We ran r²SCAN on Ba$_{4}$RhPd$_{3}$ (P$\bar{3}$m1, #164) and found that its density is 6.61 g/cm³, its energy above competing phases is 15 meV/atom, its cohesive energy is 3.72 eV/atom and its states at Fermi level is 0.47 per eV per atom.

We ran HSE on HfBe$_{2}$C$_{2}$ (P$\bar{3}$m1, #164) and found that its density is 8.01 g/cm³ and its energy above competing phases is 57 meV/atom.

When Y$_{7}$GeW$_{8}$O$_{32}$ (P1, #1) is calculated with r2SCAN+U, the density is 7.33 g/cm³.

We ran r²SCAN on Sc$_{3}$ZrAs$_{4}$ (Pm$\bar{3}$m, #221) and found that its density is 5.35 g/cm³, its energy above competing phases is 3 meV/atom, its cohesive energy is 5.19 eV/atom and its states at Fermi level is 0.23 per eV per atom.

We ran HSE on Mn$_{5}$Si$_{3}$ (P6$_{3}$/mcm, #193) and found that its density is 5.43 g/cm³ and its energy above competing phases is 12 meV/atom. Measurements on it find a density of 6.02 g/cm³ (X-ray).

We ran r²SCAN on KSrB3O6 (C2221) and found that its density is 2.60 g/cm³ and its cohesive energy is 6.15 eV/atom.

When BaSrTaNbO$_{7}$ (Cm, #8) is calculated with r²SCAN, the density is 6.39 g/cm³, the energy above competing phases is -1 meV/atom and the cohesive energy is 6.73 eV/atom.

When Mg$_{3}$In$_{2}$Te$_{4}$ (P$\bar{3}$m1, #164) is calculated with r2SCAN+rVV10, the density is 4.53 g/cm³, the energy above competing phases is 130 meV/atom and the cohesive energy is 2.95 eV/atom.

We ran r2SCAN+rVV10 on AlSF$_{7}$ (P$\bar{1}$, #2) and found that its density is 2.71 g/cm³, its energy above competing phases is 53 meV/atom and its cohesive energy is 4.12 eV/atom.

When HgZrO3 (R-3c) is calculated with r²SCAN, the density is 8.50 g/cm³, the energy above competing phases is 91 meV/atom and the cohesive energy is 5.25 eV/atom.

When WO3 (Pmn21) is calculated with r2SCAN+U, the density is 6.36 g/cm³ and the energy above competing phases is 8 meV/atom. As measured, WO3 (P21/c) has a density of 7.3 g/cm³.

We ran r²SCAN on Gd$_{2}$Si$_{2}$O$_{7}$ (Pnma, #62) and found that its density is 5.51 g/cm³, its energy above competing phases is -23 meV/atom and its cohesive energy is 6.81 eV/atom. In experiments on Gd2Si2O7 (phase not stated), the density is 5.34 g/cm³.

We ran r2SCAN+rVV10 on Sn$_{3}$(SO$_{4}$)$_{2}$(SeO$_{4}$)$_{4}$ (P$\bar{1}$, #2) and found that its density is 4.21 g/cm³, its energy above competing phases is 37 meV/atom and its cohesive energy is 4.02 eV/atom.

When Ca$_{2}$PbF$_{6}$ (P$\bar{6}$, #174) is calculated with r²SCAN, the density is 5.64 g/cm³, the energy above competing phases is 39 meV/atom and the cohesive energy is 5.01 eV/atom.

We ran r²SCAN on Na$_{7}$EuBe$_{8}$GeO$_{4}$(AsO$_{4}$)$_{7}$ (C2, #5) and found that its density is 3.61 g/cm³, its energy above competing phases is 20 meV/atom and its cohesive energy is 4.91 eV/atom.

When MoReC (P6$_{3}$mc, #186) is calculated with r²SCAN, the density is 13.68 g/cm³, the energy above competing phases is 122 meV/atom, the cohesive energy is 6.92 eV/atom and the states at Fermi level is 0.73 per eV per atom.

We ran r2SCAN+rVV10 on K$_{2}$SbOF$_{5}$ (P3$_{1}$, #144) and found that its density is 3.83 g/cm³ and its cohesive energy is 4.00 eV/atom.

We ran r²SCAN on Ag (Im-3m) and found that its density is 10.29 g/cm³, its cohesive energy is 2.84 eV/atom and its states at Fermi level is 0.271 per eV per atom. In experiments on Ag (Fm-3m), the density is 10.5 g/cm³ (pure) and the cohesive energy is 2.96 eV per atom (at 0 K).

We ran r²SCAN on Ge$_{7}$Si$_{3}$O$_{20}$ (Cmmm, #65) and found that its density is 5.72 g/cm³, its energy above competing phases is 57 meV/atom and its cohesive energy is 5.39 eV/atom.

We ran r²SCAN on Lu4Hf2Ta4SiC8 (P2/m) and found that its density is 11.78 g/cm³, its cohesive energy is 7.43 eV/atom and its states at Fermi level is 0.37 per eV per atom.

We ran r²SCAN on LaBe$_{3}$H$_{9}$ (C222$_{1}$, #20) and found that its density is 2.10 g/cm³, its energy above competing phases is 67 meV/atom and its cohesive energy is 3.01 eV/atom.

We ran r²SCAN on Mo$_{3}$N (Amm2, #38) and found that its density is 9.68 g/cm³, its energy above competing phases is 81 meV/atom, its cohesive energy is 5.61 eV/atom and its states at Fermi level is 0.69 per eV per atom.

When Zr$_{3}$N$_{2}$Se$_{2}$ (R$\bar{3}$m, #166) is calculated with r²SCAN, the density is 6.31 g/cm³, the energy above competing phases is 155 meV/atom, the cohesive energy is 6.18 eV/atom and the states at Fermi level is 0.26 per eV per atom.

When CaTa$_{2}$O$_{6}$ (Pmc2$_{1}$, #26) is calculated with r²SCAN, the density is 7.12 g/cm³ and the cohesive energy is 7.13 eV/atom.